DFT results

compound	space group	case	theory	electronic DOS in a window of about ±0.4 eV centered on the Fermi energy [states/eV per atom]
ZrNi2Ge3	No. 139	silicon substituting for germanium (7-fold site), 1 in 12	LDA	0.414